First-principles data

MgO (space group Fm-3m), Mn on Mg's site, net spin 3 μB at charge +2 and 4 μB at charge +1 by DD-r2SCAN (remark: such values missed their lab check) -> energy released on relaxing charge state +2 from the equilibrium geometry of charge state +1 to its own 1.58 eV, Huang–Rhys factor for lattice relaxation after the charge-state change +1 → +2, evaluated in charge state +2 23, effective vibrational energy ħΩ of the charge +2 state along the +2/+1 configuration coordinate 65 meV, energy released on relaxing charge state +1 from the equilibrium geometry of charge state +2 to its own 1.80 eV, Huang–Rhys factor for lattice relaxation after the charge-state change +2 → +1, evaluated in charge state +1 27, effective vibrational energy ħΩ of the charge +1 state along the +2/+1 configuration coordinate 63 meV
wurtzite ZnO (space group P63mc), P on O's site, net spin 1 μB at charge +6 and 0 μB at charge +5 by HSE06 hybrid DFT (remark: it has rearranged away from the named sites; the same atoms are lower as another defect; an unsure charge correction; such values missed their lab check) -> energy released on relaxing charge state +6 from the equilibrium geometry of charge state +5 to its own 1.15 eV, energy released on relaxing charge state +5 from the equilibrium geometry of charge state +6 to its own 0.98 eV
tetragonal SrTiO3 (space group I4/mcm), Os_{Ti} center, N↑ − N↓ equivalent to 2 μB at q = 0 and 1 μB at q = -1 by r2SCAN meta-GGA (remark: depends on the cell's size; may include a distortion of the host itself; such values missed their lab check) -> energy released on relaxing charge state 0 from the equilibrium geometry of charge state -1 to its own 0.54 eV, Huang–Rhys factor for lattice relaxation after the charge-state change -1 → 0, evaluated in charge state 0 11, effective vibrational energy ħΩ of the charge 0 state along the 0/-1 configuration coordinate 33 meV, energy released on relaxing charge state -1 from the equilibrium geometry of charge state 0 to its own 0.53 eV, Huang–Rhys factor for lattice relaxation after the charge-state change 0 → -1, evaluated in charge state -1 9.9, effective vibrational energy ħΩ of the charge -1 state along the 0/-1 configuration coordinate 33 meV
zinc-blende GaP, Rh_{Ga} center, N↑ − N↓ equivalent to 1 μB at q = +1 and 0 μB at q = 0 by r2SCAN meta-GGA (remark: the spin is unsure; a lower electronic state was found; such values missed their lab check) -> energy released on relaxing charge state +1 from the equilibrium geometry of charge state 0 to its own 0.23 eV, Huang–Rhys factor for lattice relaxation after the charge-state change 0 → +1, evaluated in charge state +1 22, effective vibrational energy ħΩ of the charge +1 state along the +1/0 configuration coordinate 10 meV, energy released on relaxing charge state 0 from the equilibrium geometry of charge state +1 to its own 0.24 eV, Huang–Rhys factor for lattice relaxation after the charge-state change +1 → 0, evaluated in charge state 0 16, effective vibrational energy ħΩ of the charge 0 state along the +1/0 configuration coordinate 14 meV